Crystal & Symmetry & System & Functional & Result \\
\hline
orthorhombic Ca1 Cu1 Zn4 & Cmmm & - & GGA-PBEsol & unit cell dimension a 5.267 Å; cell length b 8.976 Å; lattice parameter c 4.137 Å; density 6.200 g/cm^3; average nearest-neighbor distance ⟨d$_{NN}$⟩ 2.616 Å; shortest bond length from Ca to its first coordination sphere 2.994 Å \\
monoclinic Cu5 Ni1 & C2/m & - & GGA-PBEsol & unit cell dimension a 12.96 Å; cell length b 2.520 Å; lattice parameter c 4.322 Å; density 9.375 g/cm^3; average nearest-neighbor distance ⟨d$_{NN}$⟩ 2.491 Å; β (conventional cell) 109.1 deg \\
orthorhombic Al3 Co1 Ta1 Ti1 & Amm2 & - & GGA-PBEsol & unit cell dimension a 3.959 Å; cell length b 3.763 Å; lattice parameter c 11.78 Å; density 6.980 g/cm^3; average nearest-neighbor distance ⟨d$_{NN}$⟩ 2.666 Å \\
trigonal Co2 Ni1 Si6 & P-3m1 & at 4 GPa & GGA-PBEsol & unit cell dimension a 3.732 Å; lattice parameter c 9.200 Å; density 5.162 g/cm^3; average nearest-neighbor distance ⟨d$_{NN}$⟩ 2.270 Å; shortest bond length from Co to its first coordination sphere 2.251 Å; longest Co bond length in the first coordination shell 2.297 Å \\
hexagonal Mo1 S1 Se1 & P-6m2 & -1% uniaxial strain along [0001] & PBE+D3(BJ) & unit cell dimension a 3.211 Å; lattice parameter c 12.26 Å; density 6.278 g/cm^3; average nearest-neighbor distance ⟨d$_{NN}$⟩ 2.463 Å; shortest bond length from S to its first coordination sphere 2.413 Å; longest S bond length in the first coordination shell 2.413 Å \\
monoclinic Hf1 S2 Se2 Sn1 & Pm & +0.8% biaxial strain in the (100) plane & PBE+D3(BJ) & unit cell dimension a 5.934 Å; cell length b 3.698 Å; lattice parameter c 6.595 Å; density 5.959 g/cm^3; average nearest-neighbor distance ⟨d$_{NN}$⟩ 2.588 Å; shortest bond length from S to its first coordination sphere 2.509 Å \\
Ga2AlNP2 & Imm2 & at 10 GPa & GGA-PBE & unit cell dimension a 3.564 Å; cell length b 3.610 Å; lattice parameter c 14.67 Å; density 4.265 g/cm^3; average nearest-neighbor distance ⟨d$_{NN}$⟩ 2.123 Å; shortest bond length from P to its first coordination sphere 2.257 Å \\
orthorhombic Al1 Ba4 Sn3 & Pmm2 & - & GGA-PBE & unit cell dimension a 4.695 Å; cell length b 5.289 Å; lattice parameter c 12.81 Å; density 4.866 g/cm^3; average nearest-neighbor distance ⟨d$_{NN}$⟩ 3.288 Å; shortest bond length from Sn to its first coordination sphere 2.878 Å \\